crystal, space group, system, functional, remark, result
monoclinic C3H5LiO2 (lithium propanoate), No. 14, holes in the valence band, HSE06 + spin-orbit coupling, "The holes are so heavy that they may hop rather than move in bands, which the calculation assumes", thermopower S with 1e+18 carriers/cm³ at 600 K 894 μV/K; thermopower S with 1e+19 carriers/cm³ at 600 K 696 μV/K; thermopower S with 1e+20 carriers/cm³ at 600 K 498 μV/K; thermopower S with 1e+21 carriers/cm³ at 600 K 299 μV/K
monoclinic AsTeSe3, No. 11, holes in the valence band, r2SCAN + spin-orbit coupling, "The undoped crystal's own electrons and holes change the coefficient by 10 μV/K or more up to 10²¹ per cm³ at 300 K, up to 10²¹ at 600 K and up to 10²¹ at 900 K, and the second set's often at heavier doping and lower temperature too. Those values hang on the overlap, and on giving electrons and holes the same relaxation time. r2SCAN can close a real gap. HSE06 gives these bands no gap", thermopower S with 1e+18 carriers/cm³ at 600 K 2 μV/K; thermopower S with 1e+19 carriers/cm³ at 600 K 2 μV/K; thermopower S with 1e+20 carriers/cm³ at 600 K 2 μV/K; thermopower S with 1e+21 carriers/cm³ at 600 K 0 μV/K
triclinic La(H2PO2)3 (lanthanum phosphinate), No. 2, conduction electrons, HSE06 + spin-orbit coupling, -, thermopower S with 1e+18 carriers/cm³ at 600 K -752 μV/K; thermopower S with 1e+19 carriers/cm³ at 600 K -554 μV/K; thermopower S with 1e+20 carriers/cm³ at 600 K -356 μV/K; thermopower S with 1e+21 carriers/cm³ at 600 K -159 μV/K
monoclinic BaSn2S3, No. 11, holes in the valence band, HSE06 + spin-orbit coupling, -, thermopower S with 1e+21 carriers/cm³ at 600 K 31 μV/K